We ran DFT (r2SCAN) on a phosphorus dopant on an antimony site (P_Sb) in CoZnSb (#216) (1 of 8 replaced) and found that its substitutional energy is -0.2 eV.

When the (101) surface of MoSi2-type Au2Al (I4/mmm) (15.6 Å film) is calculated with HISS, the density of states N(E) averaged over approximately E_F ± 0.2 eV is 0.188 states/eV per atom.

When a 2D slab of dibismuth tritelluride (#160) (number of layers: 1) is calculated with HSE06+D3, the ionisation energy is 5.7 eV. Measurements on Bi2Te3 (R-3m) find an ionisation energy of 5.3 eV (photoemission threshold).

We ran r2SCAN+rVV10 on a gold dopant on an indium site (Au_In) in Ag9ZnIn2 (#123) (1 of 4 replaced) and found that its density of states N(E) averaged over approximately E_F ± 0.4 eV is 0.271 states/eV per atom.